First-principles data

h-BN [P6_3/mmc], copper-on-boron substitution / r²SCAN+rVV10 with HSE06 band edges (remark: less sure for a partly filled d or f shell; the host's gap may be too narrow; this method missed its lab check) / transition level above valence band (+1/0): 0.55 eV / transition level below conduction band (+1/0): 4.96 eV / transition level above valence band (0/-1): 3.09 eV / transition level below conduction band (0/-1): 2.42 eV / transition level above valence band (-1/-2): 4.38 eV / transition level below conduction band (-1/-2): 1.13 eV
orthorhombic yttrium monosilicide [Cmcm, #63], vacancy on the yttrium sublattice (VY) / PBEsol + transition-state theory with r²SCAN vibrations (remark: the same calculation in r2SCAN missed its lab check on diffusion in compounds) / log10 of the defect's own diffusion coefficient in cm²/s at 300 °C (along c): -20.4
sinoite (disilicon dinitride oxide), interstitial tin (Sn(i)) diffusion, path: the lowest for long-range travel along one line, charge +2 / DFT-PBEsol (remark: not checked against measurements) / migration barrier: 0.92 eV / migration volume (positive if pressure raises the barrier): 1.8 Å³ / slope of the migration barrier with tensile biaxial strain in the (001) plane: -25 meV/% / slope of the migration barrier with tensile strain under uniaxial stress along [100]: 21 meV/%
P in place of one Al atom 2.2 Å below the Al/Ir-terminated IrAl(110) surface / rev-vdW-DF2 / height of P above the clean surface's top atoms: -2.08 Å / displacement of P from the lattice site: 0.17 Å / distance from P to the nearest Ir: 2.33 Å / Bader charge of P: 0.22 e / largest displacement of a host atom: 0.15 Å
gaseous FeI2(CO)4, name: tetracarbonyldiiodoiron / ωB97X-D3(BJ) / zero-point energy: 0.993 eV
unsupported 5-cation-layer ZrO2 (111) slab cleaved from the monoclinic P21/c phase, 3 HCl(ads) per side per cell, cell area 49 Å² / one-shot HSE06 on r²SCAN+rVV10 orbitals and geometries (remark: not checked against measurements) / surface energy (mean of both faces, relative to the crystal and free HCl at 0 K): 0.09 J/m2 / energy relative to the bulk monoclinic (P21/c) phase and free HCl at 0 K: 28.9 meV per cation / energy change from the bare film (per HCl taken up, negative if favorable): -1.181 eV
zincite (zinc oxide), copper-on-zinc substitution adjacent to a vacancy on the oxygen sublattice (CuZn–VO), charge +2, spin 1/2, about Cs symmetry, nucleus: O with 1 Cu at 1.85 Å and 3 Zn at 1.97 to 2.02 Å, 1.85 Å from the atom with the most spin, mean of 2 alike / r²SCAN on HSE06 geometries / quadrupole coupling eQVzz/h of ¹⁷O: -1.46 MHz / net spin on the atom (in its Voronoi cell): 0.089 electrons
beta-silicon nitride, gold at an interstitial site (Au(i)), charge -2, spin 1/2, about Cs symmetry, nucleus: Au with 4 Si at 2.54 to 2.68 Å and 7 N at 2.65 to 2.88 Å, part of the defect, 2.68 Å from the atom with the most spin / r²SCAN on HSE06 geometries (remark: transition-metal guests' couplings missed their lab check; this charge is never the stable one) / isotropic ¹⁹⁷Au hyperfine coupling a: 246 MHz / axial ¹⁹⁷Au hyperfine coupling b (A∥ = a + 2b): 2.46 MHz
Zr-alloyed BaTiO3 perovskite with 3 Zr on the Ti sublattice per 8 formula units, one quasi-random cell, stress-free, space group Cm, pseudocubic axes a ≤ b ≤ c, single domain at 0 K and fixed strain / DFT-PBEsol (remark: the same calculation in r2SCAN+rVV10 missed its lab check; the cell is polar, so this may be a frozen ferroelectric's response) / lowest principal static permittivity: 45.1 / middle principal static permittivity: 56.6 / highest principal static permittivity: 61.0
the aqueous oxidation of the Si-Si bond of Si(SiH3)2(OH)-SiH3 (a cluster model of silicon) by H2O2, 2 further explicit waters, etchant at 1 mol/L, multistep oxidation / ωB97M-V/C-PCM//B3LYP-D4 (remark: this method missed its lab check) / Gibbs energy of the reactant complex relative to the separated reactants (25 °C): 18.6 kJ/mol / Gibbs energy of the intermediate relative to the separated reactants (adduct, 25 °C): 99.7 kJ/mol / Gibbs energy of the second transition state relative to the separated reactants (Si-O forms, Si-Si breaks, O-O breaks and H transfer, 25 °C): 113.4 kJ/mol / Gibbs energy of the product complex relative to the separated reactants (25 °C): -508.1 kJ/mol
the reaction Ir(MeCp)(chd)(g) + 63/2 N2O(g) → Ir(s) + 12 CO2(g) + 63/2 N2(g) + 15/2 H2O(g), chd: 1,3-cyclohexadiene / RPBE//rev-vdW-DF2 (remark: this method missed its lab check, putting depositions too far uphill) / electronic reaction energy: -77.59 eV / reaction free energy with each gas at 1 bar (200 °C): -92.34 eV / reaction free energy with each gas at 1 bar (300 °C): -95.12 eV / reaction free energy with each gas at 1 bar (400 °C): -97.96 eV
aqueous conversion of [Cu(SO3)(H2O)3] (square pyramidal, doublet, ligand bound by 2 O) to [Cu(SO3)(H2O)2] (square planar, doublet, ligand bound by 2 O), balanced by liquid water; ligand, in any protonation state: sulfite / ωB97M-V/SMD//B3LYP-D4 with no outer waters (remark: not checked against measurements) / standard Gibbs energy change at 25 °C: 6.3 kJ/mol
HCl on the GaN(0001) surface with three Cl atoms per four top-layer Ga, adsorbed without dissociation, 0.95/nm² / rev-vdW-DF2//r²SCAN+rVV10 (remark: not checked against measurements; the slab has an unscreened polarization field) / adsorption energy (negative if bound): -0.17 eV
self-trapped holes (a peroxide at charge +2) in amorphous In-Ga-Zn oxide (In:Ga:Zn = 1:1:2), on atoms within a few Å of an O site at the top of the valence band, originally bonded to Ga at 1.84 Å, Zn at 1.91 Å, Zn at 1.97 Å / DD-PBE0 (remark: a learned potential made the glass; not checked against measurements, and a related check on crystals missed; a single hole may be bound too weakly; one site in one model) / effective correlation energy U: -0.84 eV
wurtzite-structure GaN with 41.7% of its cation sites occupied by Sc, (0001) layer biaxially strained by -3%, one Ga28Sc20N48 quasirandom cell, no configurational averaging / DFT (LDA) (remark: not checked against measurements) / lattice constant a: 3.204 Å / lattice constant c: 5.310 Å
reduced-density amorphous InGaZnO4 (ρ = 5.24 g cm⁻³), O atom (bonded to 1 In and 2 Ga at 1.81 to 2.64 Å), defect-free quenched configuration #4 / r²SCAN with semicore states (remark: such values missed their lab check; a learned potential made the glass) / quadrupole coupling C_Q of ¹⁷O: 4.34 MHz